DFT results

Compound	Symmetry	Case	Theory	Remark	ΔE_sub [eV]
trigonal Ge8 Si3 Sn1	P3m1	As_Ge (site 1 of 8), 1/32 substitution	OFR2	doubtful: it includes the strain energy of another functional's geometry	0.4
NaRuBi2O6	R3	S substituting for O (3-fold site), 1 in 18	DFT-r2SCAN	-	2.3
triclinic La13 Zn2	P-1	Ga_Zn, 1/4 substitution	DFT-PBEsol	-	-0.6
Ta3CrC4	P4/mmm	V substituting for Cr, 1 in 4	SevenNet-l3i5 (machine-learned potential)	-	-1.5
trigonal As1 Ga6 P2 Sb3	P3m1	Se_Sb (site 2 of 3), 1/9 substitution	TPSS	doubtful: it includes the strain energy of another functional's geometry	-0.5
orthorhombic ordered Ga0.75Al0.25Sb	Amm2	Sn_Sb (next to 4 Ga), 1/16 substitution	AM05	doubtful: it includes the strain energy of another functional's geometry	0.7
Cu3Au-type PtCu3	-	Sb_Cu, 1/24 substitution	DFT-r2SCAN	-	-0.3
monoclinic Al2 In5 Sb7	Cm	Ga_Al (site 1 of 2), 1/6 substitution	DFT (LDA)	doubtful: it includes the strain energy of another functional's geometry	0.1